harmonic transition-state theory on rev-vdW-DF2 run on H loss from SiH3N(CH3)2* to give SiH2N(CH3)2* and H* on the Si-terminated (110) facet of Mo3Si already carrying 17.7 Mo adatoms per nm², in-plane cell area 1.35 nm² (remark: this method missed its lab check on clean surfaces' barriers; the saddle is mainly another motion than the bond's breaking; may be too fast, as any rise to the separated fragments isn't counted) finished: common logarithm of the reaction probability per molecule striking the surface from the gas at 300 °C = 0.0
harmonic transition-state theory on rev-vdW-DF2 run on the reaction CH3CH2I* → C2H5* + I* on Ir(111) precovered with 4.8 I per nm², 1.03 nm² cell (remark: this method missed its lab check on clean surfaces' barriers; further bonds break past the saddle) finished: log10 of the forward rate coefficient in s⁻¹ at 200 °C = 10.4, log10 of the forward rate coefficient in s⁻¹ at 300 °C = 10.7, log10 of the forward rate coefficient in s⁻¹ at 400 °C = 11.0, lg(k_rev/s⁻¹) at 300 °C, site-normalised, unit coverages = 5.6
DFT-PBEsol run on molybdenum (Im-3m), randomly distributed substitutional S on Mo sites, concentration of 12.0 per 100 host sites finished: root mean square deviation (RMSD) of atomic positions from the lattice sites = 0.17 Å, ε₁,max over all cells, relative to the perfect crystal at equal volume, ±2 points = 1.1 %
DD-PBE0 on HSE06 geometries run on zirconium orthosilicate (I4_1/amd), F–vacancy complex (F_O–V_Si), charge 0, spin 1/2, about Cs symmetry, nucleus: Zr with 8 O at 2.14 to 2.20 Å, 2.16 Å from the atom with the most spin (remark: the isotropic part lacks core polarization) finished: axial hyperfine parameter b of ⁹¹Zr (defined by A∥ = a + 2b) = -0.41 MHz
r²SCAN on HSE06 geometries run on gallium(III) arsenide, substitutional Co on the Ga site, charge -1, spin 3/2, about Td symmetry, nucleus: As with 1 Co at 2.42 Å and 3 Ga at 2.43 Å, 2.42 Å from the atom with the most spin, mean of 4 alike (remark: the isotropic part lacks core polarization; in a test radical the isotropic part was over 25% off the all-electron value) finished: Fermi contact hyperfine constant of ⁷⁵As = 49.2 MHz, ⁷⁵As anisotropic HFCC (A∥ − A_iso)/2 = 4.12 MHz
ωB97M-V/SMD//B3LYP-D4 with no outer waters run on aqueous [Cr(C6H4O2)(OH)(H2O)3], octahedral, quartet, ligand bound by 2 phenolic O; ligand, in any protonation state: catecholate finished: q_IAO(Cr) = 1.50 e, IAO charge on the catecholate ligand = -1.31 e, average intrinsic atomic orbital (IAO) charge per coordinated water molecule = 0.14 e, q_IAO(OH ligand) = -0.61 e, IAO charge on the most positive H = 0.437 e, unpaired spin population on the Cr atom = 2.90
DFT-HSE06 run on zinc-blende SiGe (F-43m), Nb on Si's site, an ordered alloy, charge 0, spin 1/2, about D2d symmetry, nucleus: Nb with 4 Ge at 2.54 Å, part of the defect and with the most spin (remark: transition-metal guests' couplings missed their lab check; much of the isotropic part may be the PAW potential's error; the PAW potential put a test molecule's isotropic part far off; the orbital term is left out, and may be large) finished: isotropic hyperfine parameter a(⁹³Nb) = -47.4 MHz
r²SCAN + T-matrix and Boltzmann transport run on diamond cubic Si (Fd-3m), Sr on Si's site, charge +1, 1 unpaired electron, Sr relaxed off the site, no free-carrier scattering, 1e20 defects/cm³, 300 K, relaxation-time approximation (remark: this method missed its lab check on dopants that give free carriers; leaves out scattering by the defect's spin or reorientation; rough, as its spin state depends on the k-points; rough, as an atom is too loosely held to be harmonic) finished: phonon frequency at 50% cumulative lattice thermal conductivity = 1.9 THz, MFP below which phonons contribute 50% of the lattice thermal conductivity = 170 nm
rev-vdW-DF2 run on O3(ads) on Ru(0001) at a preadsorbed 1,5-COD coverage of 1.3 nm⁻², 1.59 nm² cell, cod: 1,5-cyclooctadiene (remark: includes a transfer of charge that depends on the cell, and is probably overstated; an adsorbed state may be short-lived; only a state on top of the layer, and a chemisorbed one may have been missed; it may split as it lands) finished: longest O-O bond length in the adsorbate = 1.34 Å
DD-RSH-CAM run on Pb2ZrTiO6 (R3m), Fe on Zr's site finished: nearest-neighbour Fe–O distance, charge state +2 = 1.99 Å, Fe off-site displacement, q = +2 = 0.35 Å, nearest-neighbour Fe–O distance, charge state -1 = 1.91 Å, Fe off-site displacement, q = -1 = 0.17 Å, nearest-neighbour Fe–O distance, charge state -2 = 2.01 Å, Fe off-site displacement, q = -2 = 0.10 Å
DFT (LDA) run on SnSSe/ZrSe2 van der Waals bilayer in AbC CbA stacking, upper SnSSe layer with S facing ZrSe2, Se facing vacuum and Sn in between, atomic planes listed from the bottom, A/B/C for anions, layers strained to share one in-plane unit cell (remark: not checked against measurements; rough, as the gap is nearly or fully closed) finished: total energy relative to the AbC AcB stacking = 83.06 meV per unit cell, interlayer spacing d (between the facing atomic planes) = 3.490 Å, dipole potential step (upper vacuum relative to lower vacuum) = 276.6 mV
LAK on r²SCAN geometries run on a-InZnO (In:Zn = 1:2), Zn atom (bonded to 3 O and 1 H; to 4 O without the defect; 1.82 Å from the defect) at an O vacancy holding one H (charge +1; as H on metal; the missing O was bonded to 4 Zn; nearest metals Zn at 1.8 Å, Zn at 1.8 Å, Zn at 2.0 Å, Zn at 2.4 Å and Zn at 3.1 Å) (remark: such values missed their lab check; a learned potential made the glass) finished: nuclear quadrupole coupling constant C_Q of ⁶⁷Zn = 21.8 MHz
ωB97M-V/SMD//B3LYP-D4 run on Si–Si bond rupture in aqueous medium with OH⁻ as the etching species (silicon represented by the cluster Si(OH)3–SiH2F), microsolvated by 3 extra waters, 1 mol/L etchant, associative route (remark: this method missed its lab check) finished: ΔG(separated reactants → reactant complex) at 25 °C = -19.6 kJ mol⁻¹, free energy of TS1 (Si–O formation with H transfer) relative to the isolated reactants at 25 °C = 25.4 kJ mol⁻¹, Gibbs free energy of the first intermediate (adduct) relative to the separated reactants at 25 °C = 0.2 kJ mol⁻¹, free energy of the second transition state (Si–Si bond breaking) with respect to the isolated reactants at 25 °C = 15.1 kJ mol⁻¹, ΔG of the second intermediate vs. separated reactants (bond broken, new group bound to the center, 25 °C) = -32.8 kJ mol⁻¹, relative Gibbs energy of the third transition state (hydrogen transfer, 25 °C, separated reactants = 0) = -27.3 kJ mol⁻¹
rev-vdW-DF2 run on reaction 5 Ti(CH3)Cl3(g) + 21/2 SiH3CH3(g) → Ti5Si3(s) + 15/2 SiH2Cl2(g) + 1/2 H2(g) + 31/2 CH4(g) (remark: this method missed its lab check, putting depositions too far uphill) finished: electronic energy of reaction = -6.65 eV, reaction free energy ΔG(T = 200 °C, pi = 1 bar for each gas) = -8.97 eV, reaction free energy ΔG(T = 300 °C, pi = 1 bar for each gas) = -9.63 eV, reaction free energy ΔG(T = 400 °C, pi = 1 bar for each gas) = -10.27 eV
DD-PBE0 on HSE06 geometries run on HfO2 (Pca21), Y on Hf's site next to a vacancy of O, charge +2, spin 1/2, on the O site with 3 Hf at a mean 2.10 Å, about C1 symmetry, nucleus: O with 3 Hf at 2.05 to 2.33 Å and 1 O at 2.30 Å, 2.3 Å from the atom with the most spin (remark: the electron may be partly the host's own) finished: ¹⁷O hyperfine coupling (Axx + Ayy + Azz)/3 = -42.8 MHz, ¹⁷O dipolar hyperfine coupling T (A∥ = a_iso + 2T) = -59.5 MHz, ¹⁷O quadrupole coupling constant = -5.89 MHz, spin density integrated over the atom's Voronoi cell = 0.366 electrons
r²SCAN+rVV10 run on chlorinated rutile TiO2(110), with 2.6 terminal Cl and 2.6 bridging Cl per nm², surface Ti atom (bonded to 5 O, and to O of the adsorbate; 2.7 Å below the adsorbate-free surface's top heavy atom; one of 2 alike) beside intact adsorbed RuO4, adsorbed at an areal density of 0.87/nm² finished: shortest Ti-O bond distance = 1.79 Å, longest Ti–O bond length = 1.97 Å, Ti–O bond length to the adsorbate = 2.34 Å
PBEsol ΔSCF on HSE06 geometries run on amorphous InGaZn4O7 capped with amorphous Al2O3, O atom (bonded to 1 H at 0.96 Å, 1 Zn at 2.00 Å and 1 In at 2.29 Å; bonded to the added H; 6.0 Å into the amorphous InGaZn4O7 from the interface) at Sn on Zn's site with added H (charge +3; 6.2 Å into the amorphous InGaZn4O7 from the interface) in a stack (remark: atoms' shifts narrowly missed their lab check; one small model of the interface; includes a wider rearrangement of the stack) finished: oxygen 1s binding energy minus its average over the interior of the amorphous InGaZn4O7 lacking the defect = 2.33 eV, O 1s core-level shift in the initial-state approximation, relative to the average for atoms inside the amorphous InGaZn4O7 in the absence of the defect = 1.59 eV, O 1s final-state shift, referenced to the mean peak position in the interior of the pristine amorphous InGaZn4O7 = 0.74 eV
r²SCAN+rVV10 run on Pca2₁ Hf0.5Zr0.5O2 with 18.8% Pr on cation sites, compensated by vacancies on 4.69% of O sites, 0 GPa, Hf13Zr13Pr6O61 quasirandom supercell, single configuration (remark: the polar phase is strongly distorted) finished: effective coordination number of Pr = 7.3, mean bond distance of Pr to its bonded neighbours = 2.401 Å, effective coordination number of Hf = 6.5, mean bond distance of Hf to its bonded neighbours = 2.129 Å, effective coordination number of Zr = 6.4, mean bond distance of Zr to its bonded neighbours = 2.141 Å
r²SCAN+rVV10 run on t-phase Hf0.5Zr0.5O2 (P42/nmc) doped with 6.25% La (cation-site basis) and 3.12% Cl (anion-site basis), 0 GPa, Hf15Zr15La2O62Cl2 quasirandom supercell, single configuration (remark: the tetragonal cell is distorted, and is tetragonal only on average) finished: volume per cation = 34.99 Å^3
r²SCAN+rVV10 run on NaCl-type CaO with 4 Sr substituted for Ca per 16 formula units, one quasi-random cell, stress-free, space group Fmm2 (remark: not checked against measurements) finished: average Ca–ligand bond length = 2.417 Å, shortest bond distance involving calcium = 2.331 Å, effective coordination number of Ca = 6, maximum atomic displacement of Ca relative to its ideal position = 0.04 Å, average Sr–ligand bond length = 2.493 Å, shortest bond distance involving strontium = 2.420 Å
optB86b-vdW on r²SCAN geometries run on Ni2Al3 (P-3m1), vacancy-assisted Au migration, Al-substitutional, in a pair with V_Al, rich limits at Δμi = 0 or zero vacancy formation energy, whichever is reached first, without other compounds (remark: the same calculation in r2SCAN missed its lab check; diffusion in real samples may be far faster) finished: activation energy for diffusion including vacancy formation in the nickel-rich limit = 2.70 eV, activation energy for diffusion including vacancy formation in the aluminum-rich limit = 3.73 eV
rev-vdW-DF2 on r²SCAN+rVV10 geometries run on one B atom on suspended 1H-WSe2 monolayer with a closest-spaced top–bottom pair of Se vacancies (remark: r2SCAN+rVV10 missed the one such barrier measured; bonds of the sheet break open; only between two bound sites, not for getting free; leaving the opening costs more; partly strain, at r2SCAN+rVV10's lattice constant) finished: sheet-crossing barrier Eb referenced to the landing site = 0.51 eV
HSE06-D3(BJ)//r²SCAN+rVV10 run on β-Si3N4(0001) with 6.0 NH2 and 6.0 NH per nm², etch step (*N)2HfF2 + HCl(g) → (*N)HfClF2 + *NH (HCl breaking the Hf-N back bond; once the site has reacted with 1 HF; Hf in place of the reacting Si atom; the site also has a dative bond to *NH; the site also has a dative bond to *NH2), 1.50 nm² cell (remark: not checked against measurements; a proton is already shared or passed in the adsorbed state) finished: ΔE_ads prior to reaction (< 0 when bound) = -1.20 eV
LC-ωPBE-D3(BJ)/SMD//B3LYP-D4 with no outer waters run on complexation reaction [VO(OH)3] + C4H6O6 → [VO(C4H4O6)(OH)(H2O)2] in water, ligand, in any protonation state: L-tartrate (remark: not checked against measurements, and ωB97M-V/SMD's mean absolute error on binding constants is 9.3 log units) finished: decadic logarithm of Keq at 25 °C = -2.8
DD-RSH-CAM run on zinc-blende cadmium(II) sulfide (F-43m), Fe interstitial (remark: this charge state isn't settled) finished: nearest-neighbour Fe–S distance, charge state +3 = 2.32 Å, nearest-neighbour Fe–S distance, charge state +2 = 2.43 Å
DD-r²SCAN run on rutile SnO2 (P42/mnm), N on O's site, net spin 0 μB at charge +5 and 1 μB at charge +4 (remark: it has rearranged away from the named sites; the same atoms are lower as another defect; an unsure charge correction) finished: total mass-weighted distortion ΔQ (+5/+4) = 3.81 amu^½ Å, maximum atomic displacement between charge states +5 and +4 = 0.21 Å
DFT-r2SCAN run on α-aluminium oxide, Ca–Y complex (Ca_Al–Y_Al), charge -1, atom: O with 2 Al at 1.79 to 1.90 Å, 1 Y at 2.04 Å and 1 Ca at 2.23 Å, 2.0 Å from the defect finished: ground-state Bader charge of O = -1.55 e, Δq_Bader(O) relative to the pristine bulk = 0.12 e
optB88-vdW//rev-vdW-DF2 run on SiH3I(ads) on CoSi2(110) with Co/Si termination (remark: the same calculation in rev-vdW-DF2 missed its lab check on binding energies) finished: ΔG_ads (harmonic approximation, 200 °C, 10 Pa) = -0.11 eV, ΔG_ads (harmonic approximation, 300 °C, 10 Pa) = 0.14 eV, ΔG_ads (harmonic approximation, 400 °C, 10 Pa) = 0.39 eV
one-shot HSE06 on r²SCAN+rVV10 orbitals and geometries run on free-standing (101) slab of tetragonal (P42/nmc) Hf0.5Zr0.5O2 with 6 cation layers, indexed on a 3.6 × 3.6 × 5.2 Å cell, Hf and Zr in alternate planes, 1×2 cell, bare, doped with 1 Si for Hf per 90 Å² cell, dopants in the middle layers (remark: not checked against measurements) finished: energy to dissolve Si, consuming low cristobalite and producing monoclinic HfO2 = 0.930 eV per Si
rev-vdW-DF2 run on alpha-cristobalite SiO2 (101) surface carrying 4.9 × 10¹⁴ single silanols/cm², band of the bend of OH bonded to Hf and Ta (mixed with the Hf-O stretch of O bonded to Hf and Ta; the lower in wavenumber of 2 such; one mode per cell) at the reacting site after the step Ta-O-H* + HfCl4 → Ta-O-HfCl3* + HCl (earlier: TaCl5 binds at O-H and loses Cl as HCl, then H2O replaces the grafted group's Cl with OH, releasing HCl (four times)), in-plane cell area of 1.6 nm² (remark: not checked against measurements; the product may have lower forms) finished: surface-normal component of the infrared intensity per cell = 25 km/mol
HSE06 on r²SCAN geometries run on non-crystalline In–Ga–Zn oxide with [In]:[Ga]:[Zn] = 10:1:1, O atom (bonded to 2 In, 1 Ga and 1 Zn; 3.51 Å from the defect) at interstitial H (charge -1; as a hydroxyl; nearest metals Ga at 2.4 Å, In at 2.6 Å, In at 2.7 Å, In at 2.7 Å and In at 3.2 Å) (remark: such values missed their lab check; a learned potential made the glass; metals trap two of the electrons, and in HSE06 such forms are almost never as stable as charge +1; includes a lasting rearrangement of the glass) finished: ¹⁷O quadrupole coupling constant (C_Q) = 2.50 MHz
rev-vdW-DF2//r²SCAN+rVV10 run on LaF3(0001), ligand transfer F* + MoO2Cl2 → Cl* + MoO2FCl, which hands Cl to a top La atom (originally bonded to 9 F), surface area of 1.33 nm² per cell (remark: not checked against measurements; other bonds change too) finished: ΔE_reaction, most strongly bound state found to noninteracting products = 1.14 eV